First-principles data

1. α-cristobalite SiO2(101) surface with 4.9 single silanol groups per nm², band of the skeletal bend at CH bonded to two C and Ru (mixed with the antisymmetric Ru-C stretch of CH bonded to two C and Ru; the lower in wavenumber of 2 such; 2 modes per cell) at the reacting site before the step O-Ru(C5H5)* + HCOOH → O-Ru(O2CH)* + CpH (earlier: RuCp2 binds at O-H and loses Cp as CpH), slab model with a cell area of 1.6 nm²: r²SCAN+rVV10 (remark: such values missed their lab check in r2SCAN+rVV10) mean harmonic wavenumber weighted by IR intensity 584 cm^-1, harmonic band position after H → D exchange 518 cm^-1